With r2SCAN, we obtain for EuSr3N2Cl2 (Cm) an E_hull of 9 meV atom⁻¹, a cohesion energy of 4.17 eV/atom and a density ρ of 4.73 g/cm³.

With r2SCAN+rVV10, we obtain for K3BAs2 (C2/c) a C11 of 35.4 GPa, a C12 of 12.0 GPa, a C13 of 16.7 GPa, a C22 of 31.2 GPa, a C23 of 13.1 GPa and a C33 of 33.8 GPa.